[the study of doping limits (r2SCAN, against HSE06's band edges)] ordered Mg2.5Zn0.5N2 in Pmmn, No. 59: CBM energy minus n-type Fermi-level pinning energy = -0.06 eV, p-type doping limit above the VBM = 0.95 eV
[the study of doping limits (r2SCAN, against HSE06's band edges)] BaCu2SnS4 in P3121: CBM energy minus n-type Fermi-level pinning energy = 0.32 eV, p-type doping limit above the VBM = -0.07 eV
[the study of doping limits (r2SCAN+rVV10, against HSE06's band edges)] Sn3S4 in C2/m, No. 12: CBM energy minus n-type Fermi-level pinning energy = 0.086 eV
[the study of doping limits (r2SCAN+rVV10, against HSE06's band edges)] AgInSnSe4 in I-4, No. 82: CBM energy minus n-type Fermi-level pinning energy = 0.23 eV, p-type doping limit above the VBM = 0.45 eV
[the study of doping limits (r2SCAN, against HSE06's band edges)] Ga2TeSe2 in I41md, No. 109: CBM energy minus n-type Fermi-level pinning energy = 0.251 eV
[the study of doping limits (r2SCAN, against HSE06's band edges)] orthorhombic MgSiN2 in Pna21, No. 33: CBM energy minus n-type Fermi-level pinning energy = 0.83 eV, p-type doping limit above the VBM = 0.65 eV, doping limit (lesser of n-type and p-type) = 0.65 eV
[the study of doping limits (r2SCAN, against HSE06's band edges)] Ca3Si2O7 in Ima2: CBM energy minus n-type Fermi-level pinning energy = 0.72 eV, p-type doping limit above the VBM = 1.28 eV
[the study of doping limits (r2SCAN, against HSE06's band edges)] Cu2ZnGeTe3S in Cm, No. 8: CBM energy minus n-type Fermi-level pinning energy = 0.13 eV, p-type doping limit above the VBM = -0.24 eV